Computed values

methyl-functionalized amorphous SiO₂ (model of SiOCH) with 2.8 Si-CH₃/nm² and 1.4 OH/nm², reaction C-H* + RuO4 → C-(RuO4·H)* at a full inhibitor layer of methanesulfonic acid (bound by MeSO3H + OH* → CH3SO3* + H2O; 0.7 per nm²), 1.45 nm² supercell by r2SCAN+rVV10 (remark: one patch of a glass that a learned potential made; the slab may have a lower form) → H–O distance of the forming or breaking bond in the activated complex 1.13 Å, O–C distance of the forming or breaking bond in the activated complex 2.23 Å, C–H distance of the forming or breaking bond in the activated complex 1.47 Å